Simulation summary

crystal, space group, method, result, measured
cesium nickel oxide CsNiO2, C2/m, HSE06, calculated Eg^dir 3.00 eV, -
RaCrAsO, P4/nmm, r²SCAN+rVV10, abs(m_spin) on Cr (SOC) 3.25 Bohr magnetons; abs(m_spin) on As (SOC) 0.26 Bohr magnetons; abs(m_spin) on O (SOC) 0.25 Bohr magnetons; net spin moment μS from a spin-orbit calculation 3.54 μB per formula unit, -
ReNClF5, P21/m, r²SCAN+rVV10, occupation n_2p per F atom 5.5; occupied F 2p band center relative to the valence band maximum -3.52 eV, -
lead copper mercury oxide PbCuHgO4, Imma, r2SCAN, atomic volume 13.8 Å³/atom, -
Sc2InAl2 intermetallic, P4/mbm, r2SCAN, reflectance at 450 nm 54 %; reflectance at 550 nm 51 %; reflectance at 633 nm 53 %; reflectance at 650 nm 53 %, -
Mg5RhPt4 intermetallic, P4/mmm, r2SCAN, DOS at EF 0.30 per eV per atom, -
Cu6Au5Zn, Immm, r2SCAN, unscreened free-electron (Drude) plasma energy 7.98 eV; smallest principal value of unscreened ħω_p 7.75 eV; localised surface plasmon Q factor (−ε1/ε2) for 633 nm light 1.9; solar absorptivity of the opaque material 20 %; visible transmittance T_vis at a film thickness of 10 nm 44 %; hyperbolic bandwidth 0.00 eV, -
TlF, P4/nmm, r²SCAN+rVV10, mean Tl Bader volume 26.9 Å^3; mean F Bader volume 13.8 Å^3, -
Sc2PdSn intermetallic, P21/m, r2SCAN, 3d-projected local density of states at the Fermi level per eV per scandium atom 0.40; 4d-projected local density of states at the Fermi level per eV per palladium atom 0.086; 5s-projected local density of states at the Fermi level per eV per tin atom 0.008; 5p-projected local density of states at the Fermi level per eV per tin atom 0.087, -
Y2Co3Al, P63/mmc, r2SCAN, C_abs/V of a small sphere in water (400–700 nm) 15 μm²/μm³; C_abs/V of a small sphere in water (700–1350 nm) 4.5 μm²/μm³, -
sodium magnesium silicide Na2MgSi, P63/mmc, r2SCAN, hole effective mass in the ab plane 0.42 mₑ; mh* (∥ c) 25 mₑ, -
HfCuGa2, Cmcm, r2SCAN, DOS at EF 0.43 per eV per atom, -
potassium europium tantalum oxide K2EuTa5O15, Pbam, r2SCAN, electron m* (∥ c) 10 mₑ, -
lanthanum rhodium gold nitride La5RhAu2N, Cmc21, r2SCAN, calculated energy gap 0.00 eV, -
NaUSiO5, C2/c, HSE06, size of the largest magnetic moment inside any uranium atomic sphere 0.87 Bohr magnetons, -
indium telluride In2Te3, P21/c, r²SCAN+rVV10, formation enthalpy -0.40 eV atom⁻¹, "In2Te3 (F-43m): formation enthalpy -47.4 kcal/mol (298 K, combustion calorimetry)"